Relaxed structures from a DFT study of interstitial Zn at the perfect screw dislocation in Si (Fd-3m)

They can include metastable forms and reference structures, such as a clean host or a free molecule. Learned potentials proposed many of the starting structures, and made any amorphous part.

The defect in the dipole's cell (Si576Zn, charge +1, net moment 1 μB), relaxed in r2SCAN:
577
Lattice="20.3435 -18.8596 1.9249 19.8426 18.8596 -1.9245 0 0 15.3992" pbc="T T T"
Si 28.89 9.816 -0.961
Si 13.285 8.963 -0.688
Si 26.655 9.079 -0.737
Si 13.279 6.608 -0.623
Si 15.504 9.772 -0.55
Si 24.412 13.011 -0.577
Si 17.761 5.878 -0.458
Si 24.432 5.931 -0.536
Si 19.972 9.042 -0.492
Si 22.193 9.848 -0.536
Si 15.505 12.129 -0.518
Si 22.188 12.206 -0.485
Si 19.978 6.686 -0.448
Si 17.723 12.933 -0.444
Si 17.788 3.524 -0.316
Si 17.703 15.288 -0.313
Si 19.914 16.105 -0.292
Si 26.673 -0.379 0.039
Si 15.734 0.364 -0.025
Si 22.272 0.419 -0.04
Si 39.067 0.387 0.008
Si 19.855 18.457 -0.046
Si 13.57 -0.452 0.051
Si 5.598 0.441 0.08
Si 24.643 -3.507 0.408
Si 13.504 -2.811 0.361
Si 28.815 0.506 0.384
Si 5.487 2.786 0.358
Si 34.529 3.476 0.383
Si 32.305 2.659 0.503
Si 11.319 -3.701 0.643
Si 26.868 -2.705 0.56
Si 7.718 3.508 0.609
Si 11.307 -6.02 0.717
Si 7.71 5.883 0.705
Si 29.145 -6.675 0.847
Si 30.014 6.665 0.837
Si 29.144 -9.039 0.922
Si 30.02 9.027 0.914
Si 9.055 -6.684 1.041
Si 9.926 9.014 0.975
Si 27.765 5.985 1.149
Si 9.925 6.651 1.053
Si 31.362 -5.909 1.185
Si 27.729 3.657 1.235
Si 12.162 9.757 1.193
Si 25.544 9.853 1.235
Si 31.357 -3.533 1.285
Si 14.409 5.844 1.348
Si 25.545 12.217 1.298
Si 6.764 -2.664 1.377
Si 12.203 2.678 1.352
Si 16.63 6.646 1.442
Si 23.319 6.71 1.403
Si 16.625 9.002 1.391
Si 23.317 9.068 1.371
Si 18.845 9.807 1.433
Si 14.381 12.911 1.394
Si 4.545 -3.486 1.499
Si 33.587 -2.804 1.53
Si 25.545 2.789 1.532
Si 14.424 3.486 1.496
Si 21.1 5.907 1.483
Si 18.839 12.162 1.476
Si 21.056 12.969 1.464
Si 10.287 -0.549 1.604
Si 18.911 2.736 1.642
Si 21.12 3.551 1.621
Si 21.029 15.323 1.604
Si 33.489 -0.461 1.818
Si 23.332 -0.387 1.932
Si 2.2 0.417 1.906
Si 12.405 0.354 1.886
Si 18.981 0.387 1.914
Si 25.495 0.437 1.865
Si 35.71 0.361 1.91
Si 16.776 -0.432 1.96
Si 6.677 -0.339 2.027
Si 19.16 -16.121 2.178
Si 21.371 -15.305 2.2
Si 21.275 -3.542 2.215
Si 16.83 -2.785 2.19
Si 21.348 -12.95 2.332
Si 19.086 -6.701 2.34
Si 14.618 -3.59 2.292
Si 23.485 -2.728 2.267
Si 35.657 2.705 2.26
Si 4.362 3.575 2.284
Si 16.883 -12.219 2.37
Si 23.567 -12.148 2.409
Si 16.874 -9.861 2.422
Si 23.565 -9.791 2.442
Si 19.096 -9.057 2.381
Si 14.63 -5.945 2.42
Si 21.305 -5.896 2.353
Si 14.658 -13.022 2.459
Si 25.79 -6.63 2.52
Si 10.155 -2.773 2.511
Si 12.412 -9.092 2.619
Si 25.785 -8.986 2.581
Si 12.415 -6.743 2.628
Si 28.043 -3.502 2.599
Si 31.153 3.482 2.55
Si 28.028 -5.869 2.711
Si 8.813 2.868 2.656
Si 31.151 5.848 2.688
Si 28.794 0.545 2.907
Si 8.711 0.562 2.932
Si 28.893 9.828 2.894
Si 7.935 -5.866 3.033
Si 11.058 5.849 3.046
Si 32.511 -6.752 3.11
Si 28.907 2.861 3.075
Si 26.661 6.71 3.138
Si 26.664 9.07 3.132
Si 7.947 -3.497 3.153
Si 30.251 -2.779 3.228
Si 11.061 3.482 3.185
Si 13.283 6.633 3.232
Si 13.278 8.995 3.168
Si 24.436 5.934 3.324
Si 15.504 9.78 3.3
Si 22.191 9.84 3.311
Si 15.499 12.137 3.331
Si 24.409 13 3.262
Si 34.715 -3.592 3.449
Si 17.755 5.87 3.39
Si 19.974 6.679 3.398
Si 19.969 9.035 3.355
Si 22.187 12.197 3.361
Si 17.717 12.941 3.408
Si 3.395 -2.717 3.481
Si 15.563 2.698 3.478
Si 17.778 3.514 3.53
Si 24.445 3.581 3.458
Si 17.695 15.297 3.54
Si 36.927 -2.785 3.551
Si 22.238 2.767 3.566
Si 19.906 16.109 3.563
Si 26.753 -0.351 3.747
Si 3.243 -0.377 3.82
Si 36.882 -0.432 3.784
Si 15.606 0.356 3.836
Si 22.285 0.418 3.842
Si 39.087 0.386 3.833
Si 19.834 18.459 3.829
Si 13.38 -0.459 3.934
Si 20.097 -0.404 3.865
Si 5.408 0.437 3.899
Si 32.508 0.358 3.857
Si 22.496 -16.093 4.099
Si 18.033 -15.343 4.135
Si 17.949 -3.57 4.13
Si 20.16 -2.755 4.111
Si 13.49 -2.804 4.21
Si 30.405 -0.571 4.157
Si 5.473 2.795 4.21
Si 34.523 3.49 4.246
Si 18.007 -12.987 4.274
Si 24.688 -12.931 4.336
Si 20.228 -12.18 4.266
Si 20.22 -9.823 4.308
Si 15.754 -6.727 4.332
Si 22.435 -6.661 4.303
Si 17.972 -5.925 4.259
Si 24.633 -3.493 4.253
Si 13.539 -12.242 4.43
Si 15.757 -9.083 4.363
Si 22.442 -9.019 4.352
Si 24.658 -5.855 4.401
Si 26.853 -2.676 4.375
Si 32.303 2.682 4.382
Si 26.91 -12.151 4.508
Si 13.538 -9.888 4.497
Si 26.91 -9.797 4.522
Si 11.258 -3.526 4.458
Si 7.658 3.685 4.496
Si 11.266 -5.901 4.553
Si 7.669 6.003 4.571
Si 29.148 -6.69 4.699
Si 30.02 6.656 4.68
Si 29.14 -9.048 4.77
Si 9.929 9.024 4.826
Si 30.021 9.019 4.759
Si 9.05 -6.668 4.898
Si 9.922 6.665 4.898
Si 31.402 -6.03 5.021
Si 27.801 5.898 5.021
Si 31.416 -3.712 5.094
Si 27.801 3.529 5.112
Si 12.16 9.771 5.07
Si 25.532 9.87 5.079
Si 25.532 12.225 5.149
Si 6.773 -2.696 5.197
Si 12.213 2.648 5.23
Si 14.408 5.831 5.195
Si 16.626 9 5.239
Si 23.312 9.07 5.221
Si 4.552 -3.502 5.336
Si 14.433 3.469 5.349
Si 21.095 5.909 5.332
Si 16.63 6.641 5.291
Si 23.312 6.713 5.253
Si 18.848 9.806 5.28
Si 18.843 12.164 5.321
Si 14.383 12.911 5.254
Si 21.063 12.973 5.31
Si 33.598 -2.813 5.379
Si 25.576 2.789 5.381
Si 21.04 15.329 5.449
Si 8.691 0.532 5.453
Si 18.905 2.737 5.488
Si 21.114 3.554 5.467
Si 33.673 -0.454 5.69
Si 6.573 -0.372 5.732
Si 18.972 0.386 5.74
Si 25.665 0.445 5.679
Si 16.781 -0.434 5.764
Si 23.449 -0.376 5.774
Si 2.198 0.416 5.805
Si 35.836 0.362 5.767
Si 12.301 0.323 5.879
Si 19.166 -16.124 6.021
Si 21.378 -15.313 6.046
Si 16.825 -2.784 6.03
Si 14.615 -3.594 6.136
Si 21.286 -3.532 6.069
Si 23.502 -2.718 6.122
Si 35.679 2.702 6.101
Si 4.358 3.574 6.14
Si 21.353 -12.958 6.18
Si 16.885 -12.21 6.223
Si 19.099 -9.05 6.234
Si 19.091 -6.694 6.194
Si 21.311 -5.888 6.205
Si 14.663 -13.013 6.319
Si 23.573 -12.155 6.258
Si 16.878 -9.854 6.274
Si 23.564 -9.799 6.291
Si 14.632 -5.948 6.261
Si 12.408 -9.088 6.441
Si 25.791 -9.018 6.425
Si 12.408 -6.731 6.43
Si 25.785 -6.657 6.363
Si 28.009 -3.508 6.415
Si 8.822 2.754 6.362
Si 31.131 3.488 6.422
Si 10.164 -2.883 6.504
Si 31.139 5.856 6.545
Si 28.01 -5.874 6.551
Si 30.389 -0.597 6.646
Si 28.891 9.818 6.738
Si 10.267 -0.578 6.782
Si 7.918 -5.862 6.89
Si 30.258 -2.899 6.935
Si 11.042 5.845 6.888
Si 26.65 6.731 6.949
Si 32.507 -6.736 7.005
Si 7.917 -3.497 7.031
Si 28.92 2.773 7.047
Si 11.029 3.477 7.007
Si 13.285 8.962 7.012
Si 26.656 9.08 6.961
Si 13.279 6.608 7.076
Si 15.504 9.771 7.149
Si 24.412 13.011 7.119
Si 17.761 5.877 7.241
Si 24.436 5.935 7.166
Si 19.972 9.042 7.207
Si 22.193 9.848 7.162
Si 15.506 12.129 7.181
Si 22.189 12.206 7.214
Si 34.711 -3.594 7.303
Si 3.415 -2.718 7.322
Si 15.58 2.706 7.336
Si 24.444 3.58 7.295
Si 19.979 6.685 7.25
Si 17.723 12.933 7.256
Si 36.921 -2.784 7.413
Si 22.235 2.769 7.407
Si 17.79 3.524 7.383
Si 17.703 15.288 7.386
Si 19.914 16.105 7.407
Si 32.404 0.322 7.563
Si 3.373 -0.375 7.678
Si 20.084 -0.402 7.698
Si 26.668 -0.373 7.717
Si 36.878 -0.435 7.681
Si 15.735 0.365 7.676
Si 22.292 0.418 7.654
Si 39.066 0.387 7.709
Si 19.854 18.457 7.654
Si 13.57 -0.452 7.751
Si 5.597 0.442 7.779
Si 28.791 0.543 7.894
Si 22.489 -16.091 7.96
Si 18.045 -15.337 7.98
Si 17.943 -3.564 7.977
Si 20.155 -2.753 7.957
Si 18.015 -12.983 8.121
Si 20.233 -12.178 8.112
Si 17.966 -5.92 8.108
Si 24.642 -3.506 8.103
Si 13.504 -2.811 8.06
Si 5.486 2.786 8.058
Si 34.531 3.473 8.081
Si 24.689 -12.93 8.196
Si 20.223 -9.823 8.156
Si 15.753 -9.08 8.214
Si 22.444 -9.02 8.2
Si 15.747 -6.723 8.183
Si 22.436 -6.663 8.152
Si 24.659 -5.865 8.246
Si 26.863 -2.698 8.244
Si 32.313 2.648 8.197
Si 13.528 -12.226 8.282
Si 13.525 -9.862 8.345
Si 11.319 -3.701 8.343
Si 7.718 3.508 8.309
Si 26.904 -12.131 8.407
Si 26.907 -9.78 8.4
Si 11.307 -6.02 8.416
Si 7.71 5.883 8.405
Si 29.144 -6.674 8.543
Si 30.018 6.676 8.535
Si 29.143 -9.038 8.622
Si 30.023 9.034 8.614
Si 9.056 -6.683 8.74
Si 9.926 9.014 8.674
Si 9.925 6.65 8.752
Si 31.362 -5.917 8.885
Si 27.748 3.691 8.924
Si 27.767 6.012 8.857
Si 12.162 9.754 8.893
Si 25.542 9.859 8.93
Si 31.362 -3.545 8.97
Si 14.409 5.844 9.048
Si 25.544 12.221 8.996
Si 6.764 -2.664 9.076
Si 12.203 2.678 9.052
Si 16.631 6.646 9.141
Si 23.318 6.714 9.101
Si 16.626 9.002 9.091
Si 23.316 9.071 9.07
Si 18.846 9.807 9.132
Si 14.382 12.909 9.094
Si 4.545 -3.486 9.196
Si 33.587 -2.807 9.231
Si 25.564 2.817 9.228
Si 14.424 3.486 9.195
Si 21.1 5.907 9.183
Si 18.839 12.162 9.175
Si 21.057 12.969 9.163
Si 10.286 -0.549 9.303
Si 18.913 2.737 9.342
Si 21.124 3.551 9.319
Si 21.03 15.323 9.304
Si 33.484 -0.462 9.505
Si 25.516 0.466 9.549
Si 23.353 -0.377 9.639
Si 2.2 0.417 9.605
Si 12.405 0.354 9.585
Si 18.986 0.387 9.612
Si 35.707 0.359 9.61
Si 16.78 -0.431 9.659
Si 6.677 -0.339 9.726
Si 19.16 -16.121 9.877
Si 21.371 -15.305 9.9
Si 21.28 -3.537 9.915
Si 16.832 -2.783 9.889
Si 21.348 -12.95 10.031
Si 19.089 -6.699 10.04
Si 14.619 -3.588 9.991
Si 23.493 -2.721 9.964
Si 35.66 2.704 9.957
Si 4.362 3.575 9.984
Si 16.884 -12.218 10.069
Si 23.566 -12.148 10.108
Si 16.876 -9.86 10.121
Si 23.564 -9.791 10.142
Si 19.098 -9.055 10.081
Si 14.632 -5.942 10.119
Si 21.308 -5.892 10.052
Si 14.66 -13.024 10.157
Si 25.787 -6.63 10.218
Si 10.155 -2.772 10.21
Si 31.163 3.484 10.237
Si 12.415 -9.088 10.318
Si 25.784 -8.986 10.281
Si 12.417 -6.739 10.328
Si 28.03 -3.5 10.29
Si 28.024 -5.87 10.408
Si 28.837 0.547 10.424
Si 8.813 2.868 10.355
Si 31.153 5.851 10.384
Si 8.711 0.562 10.631
Si 28.893 9.833 10.593
Si 7.935 -5.864 10.731
Si 11.059 5.849 10.745
Si 32.512 -6.756 10.809
Si 28.914 2.869 10.76
Si 26.651 6.736 10.831
Si 26.659 9.089 10.833
Si 7.947 -3.496 10.852
Si 30.247 -2.812 10.916
Si 11.061 3.482 10.885
Si 13.283 6.633 10.933
Si 13.279 8.994 10.868
Si 24.434 5.943 11.024
Si 15.504 9.779 11
Si 22.19 9.841 11.01
Si 15.5 12.136 11.031
Si 24.409 13.001 10.962
Si 34.717 -3.594 11.147
Si 17.754 5.87 11.089
Si 19.973 6.68 11.097
Si 19.969 9.036 11.055
Si 22.187 12.198 11.061
Si 17.718 12.94 11.107
Si 3.396 -2.718 11.18
Si 15.562 2.698 11.176
Si 17.777 3.514 11.228
Si 24.448 3.59 11.154
Si 17.696 15.296 11.24
Si 36.928 -2.786 11.251
Si 22.24 2.773 11.268
Si 19.907 16.109 11.263
Si 26.785 -0.347 11.438
Si 3.243 -0.378 11.52
Si 36.881 -0.433 11.483
Si 15.605 0.356 11.533
Si 22.289 0.423 11.542
Si 39.087 0.386 11.533
Si 19.835 18.458 11.529
Si 13.38 -0.459 11.632
Si 20.1 -0.402 11.565
Si 5.408 0.437 11.598
Si 32.527 0.37 11.559
Si 22.496 -16.093 11.799
Si 18.035 -15.343 11.835
Si 17.951 -3.569 11.829
Si 20.162 -2.753 11.81
Si 30.424 -0.581 11.773
Si 13.49 -2.803 11.909
Si 5.473 2.795 11.91
Si 34.529 3.492 11.944
Si 18.008 -12.987 11.973
Si 24.688 -12.931 12.036
Si 20.229 -12.179 11.966
Si 20.221 -9.821 12.008
Si 15.755 -6.725 12.032
Si 22.438 -6.657 12.003
Si 17.973 -5.924 11.958
Si 24.634 -3.485 11.953
Si 13.541 -12.241 12.128
Si 15.758 -9.082 12.062
Si 22.444 -9.017 12.052
Si 24.662 -5.85 12.101
Si 26.861 -2.676 12.084
Si 32.307 2.688 12.073
Si 26.91 -12.151 12.208
Si 13.539 -9.887 12.196
Si 26.91 -9.796 12.222
Si 11.259 -3.524 12.157
Si 7.658 3.685 12.195
Si 11.267 -5.899 12.252
Si 7.67 6.004 12.271
Si 29.147 -6.689 12.397
Si 30.022 6.661 12.375
Si 29.14 -9.047 12.469
Si 9.93 9.024 12.525
Si 30.021 9.023 12.457
Si 9.051 -6.664 12.598
Si 9.922 6.665 12.597
Si 31.402 -6.032 12.719
Si 27.795 5.933 12.709
Si 31.42 -3.714 12.791
Si 27.798 3.56 12.801
Si 12.159 9.772 12.77
Si 25.529 9.875 12.783
Si 6.773 -2.696 12.897
Si 12.213 2.648 12.929
Si 14.408 5.831 12.896
Si 16.626 9 12.939
Si 23.31 9.072 12.922
Si 25.531 12.229 12.851
Si 4.552 -3.502 13.036
Si 14.432 3.469 13.048
Si 21.092 5.911 13.032
Si 16.63 6.641 12.991
Si 23.309 6.716 12.953
Si 18.848 9.806 12.98
Si 18.844 12.164 13.021
Si 14.384 12.911 12.953
Si 21.063 12.973 13.011
Si 33.602 -2.816 13.078
Zn 28.492 0.766 13.098
Si 25.573 2.797 13.08
Si 21.041 15.329 13.149
Si 8.692 0.532 13.152
Si 18.902 2.738 13.187
Si 21.111 3.556 13.166
Si 33.677 -0.458 13.391
Si 6.573 -0.372 13.431
Si 18.967 0.387 13.436
Si 25.654 0.445 13.392
Si 16.778 -0.434 13.461
Si 23.428 -0.379 13.484
Si 2.199 0.415 13.504
Si 35.839 0.363 13.468
Si 12.301 0.324 13.579
Si 19.167 -16.124 13.722
Si 21.379 -15.314 13.746
Si 16.825 -2.784 13.729
Si 14.614 -3.593 13.835
Si 21.284 -3.532 13.77
Si 23.501 -2.72 13.827
Si 35.678 2.703 13.802
Si 4.359 3.574 13.84
Si 21.354 -12.958 13.88
Si 16.885 -12.21 13.922
Si 19.1 -9.05 13.933
Si 19.091 -6.694 13.893
Si 21.312 -5.888 13.905
Si 14.663 -13.012 14.018
Si 23.573 -12.155 13.958
Si 16.878 -9.854 13.974
Si 23.565 -9.799 13.991
Si 14.632 -5.947 13.96
Si 12.409 -9.086 14.139
Si 25.792 -9.019 14.124
Si 12.409 -6.729 14.129
Si 25.784 -6.657 14.063
Si 28.004 -3.513 14.123
Si 8.822 2.754 14.062
Si 31.131 3.479 14.109
Si 10.164 -2.882 14.204
Si 31.131 5.851 14.242
Si 28.01 -5.879 14.252
Si 30.399 -0.609 14.415
Si 10.267 -0.577 14.482
Si 7.918 -5.861 14.591
Si 30.253 -2.916 14.629
Si 11.042 5.845 14.588
Si 32.506 -6.732 14.707
Si 7.917 -3.496 14.732
Si 28.925 2.739 14.746
Si 11.029 3.477 14.707
Si 26.646 6.73 14.65
Si 34.713 -3.595 15.004
Si 3.415 -2.719 15.023
Si 15.579 2.706 15.036
Si 24.437 3.576 14.999
Si 36.922 -2.784 15.112
Si 22.227 2.769 15.106
Si 32.427 0.338 15.267
Si 3.374 -0.376 15.378
Si 20.069 -0.404 15.396
Si 36.88 -0.435 15.382
Si 22.49 -16.091 15.66
Si 18.045 -15.337 15.681
Si 17.94 -3.566 15.676
Si 20.151 -2.754 15.657
Si 18.014 -12.984 15.821
Si 20.233 -12.179 15.812
Si 17.964 -5.922 15.808
Si 24.69 -12.93 15.895
Si 20.223 -9.823 15.856
Si 15.751 -9.083 15.913
Si 22.444 -9.02 15.9
Si 15.744 -6.725 15.883
Si 22.436 -6.664 15.853
Si 24.66 -5.865 15.948
Si 13.524 -12.232 15.981
Si 13.521 -9.866 16.044
Si 26.905 -12.131 16.106
Si 26.908 -9.78 16.1
